With DFT-PBEsol, we obtain for monoclinic Sc3Hf2Ti3N8 (C2/m, No. 12) a DOS near EF (about ±0.4 eV) of 0.330 states/eV per atom and a ΔH_mix relative to Sc3Hf5N8 (R-3m) and Sc3Ti5N8 (R-3m) of 24.15 meV atom⁻¹.
Calculations on rhombohedral W6Ag (R-3, No. 148) with DFT-r2SCAN yield a DOS near EF (about ±0.2 eV) of 0.525 states/eV per atom.
Calculations on monoclinic In2HfCl2Br4 (C2/m, No. 12) with HISS yield a calculated Eg of 4.04 eV.
Calculations on manganese at the titanium position in tetragonal TiNb2Al2 (P4/mbm, No. 127) (1 in 6) with DFT-r2SCAN yield a substitution energy E_sub of 0.72 eV.
Calculations on the (100) face of orthorhombic Sc2SbSe (Pnma, No. 62) (10.2 Å film) with DFT-HSE06 yield a work function of 4.22 eV.
Calculations on magnesium at the calcium position (16-fold site) in monoclinic Ca3Pt2Ga9 (C2/m, No. 12) (1 in 6) with DFT-HSE06 yield a substitution energy E_sub of 1.69 eV.
Calculations on the (11-20) face of hexagonal KLuO2 (P63/mmc, No. 194) (8.4 Å film) with DFT-r2SCAN yield a calculated Eg of 2.24 eV.
With DFT-PBEsol, we obtain for monoclinic Y3Ga2Ge2 (C2/m, No. 12) a calculated Eg of 0.00 eV.
Calculations on trigonal PbCo2F6 (P-31m, No. 162) with PBEsol+DMFT yield a maximum long-time d-shell magnetic moment in the paramagnetic phase of 2.927 μ_B and a largest instantaneous d-shell magnetic moment of 2.939 μ_B.
With HSE12, we obtain for tetragonal Mg2Sc3Ag (P4/mmm, No. 123) a DOS near EF (about ±0.4 eV) of 0.580 states/eV per atom.
With DFT-PBEsol, we obtain for the (11-20) face of rhombohedral Ga3B2NP4 (R3m, No. 160) (3.4 Å film) an IP of 5.73 eV.
With DFT (LDA), we obtain for tellurium at the selenium position (site 1 of 2) in 4Hb-TaSe2 (P63/mmc, No. 194) (1 in 24) a DOS near EF (about ±0.4 eV) of 0.563 states/eV per atom.